First-principles data

According to mBEEF, V4Ir6AlIn (space group I4/mmm, tetragonal) has a formation energy of -0.56 eV/atom.

According to r²SCAN, KSe8 (space group I4/mmm, tetragonal) has a formation energy of -0.12 eV/atom.

According to HSE06, MgRh2In (space group Fm-3m, cubic) (remark: doubtful: it includes the strain energy of another functional's geometry) has a formation energy of -0.75 eV/atom.

According to optPBE-vdW, La2Pd2PSbO2 (space group P4mm, tetragonal) has a formation energy of -1.99 eV/atom.

According to PBEsol, Ba3MoO6 (space group C2/m) has a formation energy of -2.68 eV/atom.

At the SevenNet-0+D3(BJ) (machine-learned potential) level, LuAl2N3 (space group Imm2, orthorhombic) shows a formation energy of -1.53 eV/atom.

According to PBEsol, CaZnPN (space group P4/nmm) has a formation energy of -0.63 eV/atom.

At the PBEsol level, K2CaTe2 (space group Ibam, orthorhombic) shows a formation energy of -1.18 eV/atom.

At the SOGGA11 level, K2PdO3 (space group C2/m, monoclinic) (remark: doubtful: it includes the strain energy of another functional's geometry) shows a formation energy of -0.32 eV/atom.

According to r²SCAN+SOC, TiMoCN (space group Pmm2) has a formation energy of -0.65 eV/atom.

According to PBEsol, Cd3MgSTe3 (space group R3m) has a formation energy of -0.52 eV/atom.

At the rev-vdW-DF2 level, Re3Ru5 (space group P-6m2, hexagonal) (remark: doubtful: it includes the strain energy of another functional's geometry) shows a formation energy of -0.05 eV/atom.

At the SOGGA level, cubic MgZrF6 shows a formation energy of -3.65 eV/atom.

At the r²SCAN+D3(BJ)-ATM level, Na2InGaSe4 (space group I-4, tetragonal) shows a formation energy of -1.00 eV/atom.

At the PBEsol level, TaPdS2 (space group R-3m, rhombohedral) shows a formation energy of -0.79 eV/atom.

According to MACE-MPA-0 (machine-learned potential), Al3GaPSb3 (space group Amm2, orthorhombic) has a formation energy of -0.21 eV/atom.

According to optB88-vdW, K2H2SSe (space group Pm, monoclinic) has a formation energy of -0.93 eV/atom.

According to r²SCAN, SrIr2In2 (space group I4/mmm, tetragonal) has a formation energy of -0.43 eV/atom.

At the LDA level, Cd2ICl3 (space group Cm, monoclinic) (remark: doubtful: it includes the strain energy of another functional's geometry) shows a formation energy of -1.13 eV/atom.

At the optB88-vdW level, CsNaMgSe2 (space group I-4m2, tetragonal) shows a formation energy of -1.30 eV/atom.

At the HSE06 level, ZnHg2Te3 (space group I2_12_12_1, orthorhombic) (remark: doubtful: it includes the strain energy of another functional's geometry) shows a formation energy of -0.26 eV/atom.

According to MACE-MPA-0 (machine-learned potential), Li2PbGeTeS2Se (space group Cm, monoclinic) has a formation energy of -0.70 eV/atom.

At the SevenNet-0 (machine-learned potential) level, Zr2RuGe (space group P2_1/m, monoclinic) shows a formation energy of -0.70 eV/atom.

At the RPA@r²SCAN level, SnF3 (space group Fm-3m) shows a formation energy of -2.46 eV/atom.